{"compound": "IrF4 (iridium(IV) fluoride)", "space_group": "Fdd2", "system": "(100) facet, 14.0 Å thick", "method": "DFT-PBEsol", "EA [eV]": 7.2}
{"compound": "ordered In0.4Ga0.2Al0.4As", "space_group": "Imm2", "system": "(010) facet, 6.2 Å thick", "method": "DFT-PBEsol", "EA [eV]": 4.9}
{"compound": "Ga4SeS3", "space_group": "C2/m", "system": "sheet, 1 layer", "method": "HSE06+D3", "EA [eV]": 3.3}
{"compound": "RbO3 (rubidium ozonide)", "space_group": "P2_1/c", "system": "(001) facet, 7.4 Å thick", "method": "DFT-PBEsol", "EA [eV]": 3.4}
{"compound": "MgTi3O6", "system": "(11-20)-oriented film, about 8 Å thick, orientation given in the ordered crystal's axes, with carbon in place of the outermost oxygen", "method": "DFT (r2SCAN)", "EA [eV]": 4.6}
{"compound": "NaAlP2Se6", "system": "ultrathin sheet", "method": "DFT-PBEsol", "EA [eV]": 3.9}
{"compound": "Sn2Ge3Se2Te3", "space_group": "R3m", "system": "(11-20) surface, 8.3 Å film", "method": "DFT (r2SCAN)", "EA [eV]": 4.0}
{"compound": "Cs2NaScH6", "system": "(110)-oriented film, ≈9 Å thick, H → F substitution at the outermost H sites", "method": "DFT-PBEsol", "EA [eV]": 2.5}
{"compound": "TiSnPtS6", "space_group": "R3", "system": "ultrathin sheet, 1-layer", "method": "r²SCAN+rVV10", "remark": "doubtful", "EA [eV]": 5.7}
{"compound": "Cs2AgAuCl2Br4", "space_group": "I4/mmm", "system": "(100) facet, 7.5 Å thick", "method": "HSEsol", "EA [eV]": 4.9}
{"compound": "AgGaO2", "space_group": "Pna21", "system": "(100) surface, 10.9 Å film", "method": "r²SCAN+rVV10", "EA [eV]": 5.2}
{"compound": "FeF2 (iron difluoride)", "system": "(001)-oriented film, ≈10 Å thick, F → Cl substitution at the outermost F sites", "method": "DFT-PBEsol", "EA [eV]": 5.4}
{"compound": "MgAcReO6", "space_group": "P312", "system": "(11-20) surface, 7.9 Å film", "method": "DFT-PBEsol", "EA [eV]": 5.2}
{"compound": "RhSnTe", "space_group": "P2_1/c", "system": "(100) facet, 11.8 Å thick", "method": "HISS+SOC", "EA [eV]": 4.8}
{"compound": "InSe2", "space_group": "C2/m", "system": "ultrathin sheet, 3 layers thick", "method": "HSE06+D3", "EA [eV]": 5.0}
{"compound": "Sr2RuH6", "space_group": "Fm-3m", "system": "(110) facet, 5.3 Å thick", "method": "HISS", "EA [eV]": 1.4}